Computed values

* non-crystalline SiO2 with 4.1 surface OH groups per square nanometer, reaction O-[C3H9Si]* + Ta(NMe2)5 → O-Ta(NMe2)4* + [C3H9Si]NMe2 (Ta(NMe2)5 = pentakis(dimethylamido)tantalum) at a full inhibitor layer of (dimethylamino)trimethylsilane (bound by SiMe3(NMe2) + H* → SiC3H9* + C2H7N; 2.8 per nm²), cell footprint 1.45 nm²: HSE06-D3(BJ)//r²SCAN+rVV10 (remark: not checked against measurements; from a constrained structure, not a true saddle; one patch of a glass that a learned potential made; the slab has a lower form) transition-state energy (relative to the separated reactants) 3.01 eV, activation barrier (from the adsorbed state) 3.73 eV